{"formula": "URhGa₅", "sg": "No. 123", "case": "+2.4% [100] uniaxial strain", "xc": "DFT (PBEsol)", "volume [Å3/atom]": 17.6}
{"formula": "Zn₂SeS", "sg": "No. 115", "xc": "MACE-MPA-0 (machine-learned potential)", "volume [Å3/atom]": 21.9}